Calculated properties

Q: What does r2SCANh give for Ca7AgZn8O16 (No. 31) (remark: the magnetic order is undecided)?
A: The magnetic moment is 0.03 Bohr magnetons per atom.

Q: What does r2SCAN+U+rVV10 give for cobalt orthotellurate (No. 146)?
A: The calculated energy gap is 1.86 eV.

Task: estimate the hybrid DFT (HSE06) result for Ba4Sr(O2)5 (No. 87).
Answer: calculated energy gap 3.95 eV

Q: What does G0W0 with spin-orbit coupling give for AlGeSe (P-3m1)?
A: The calculated energy gap is 1.34 eV.

Q: What does DFT (r2SCAN) give for RbHfAsSe (No. 160)?
A: The magnetic moment is 0.00 Bohr magnetons per atom.

Task: estimate the r2SCAN+rVV10 result for a (10-1)-oriented surface of Sb8Te (No. 12).
Answer: specific surface energy 0.28 J/m2

Task: estimate the r2SCAN+rVV10 result for the (102) surface of LiCa2IBr2ClF (P21/m) (remark: perhaps lowered by a distortion).
Answer: specific surface energy 0.24 J/m2

Task: estimate the DFT (r2SCAN) result for FeAl4 (No. 15).
Answer: ΔH_f -0.08 eV per atom

Task: estimate the HSE06+D3 result for Sr2SnS3 (No. 164).
Answer: calculated energy gap 2.23 eV

Q: What does DFT (r2SCAN) give for Ta13VB4C12 (P-3m1)?
A: The magnetic moment is 0.00 Bohr magnetons per atom.

Q: What does DFT (r2SCAN) give for Zr13Pd11Cu2Pb13 (P1)?
A: The modulus of rigidity is 51 GPa and the Young's modulus E is 134 GPa.

Task: estimate the r2SCAN, against HSE06's band edges result for a H_i center in BaSr2BiBr3 (No. 123).
Answer: donor ionization energy ΔE_D from the conduction band edge 1.41 eV, acceptor transition level relative to the valence band maximum 0.30 eV, ionization energy of the deepest defect level, measured from the nearer band edge 0.30 eV and defect formation energy of interstitial hydrogen in the +1 charge state for E_F at the top of the valence band 1.30 eV

Q: What does DFT (r2SCAN) give for the (310) surface of Mg2Ir5AlB2 (P4/mbm)?
A: The specific surface energy is 2.33 J/m2.

Q: What does DFT (r2SCAN) give for a V_O^× center in ScAlB2O6 (No. 15) (O-rich conditions)?
A: The energy of formation is 6.62 eV.

Task: estimate the DFT (r2SCAN) result for dialuminium titanium pentaoxide (No. 10).
Answer: K_0 190 GPa

Q: What does DFT (r2SCAN) give for La7Al8ThO24 (No. 155)?
A: The density ρ is 6.89 g/cm³, the ΔE vs. competing phases is 41 meV/atom, the cohesive energy (E_coh) is 6.84 eV per atom and the Fermi-level density of states is 0.11 per eV per atom.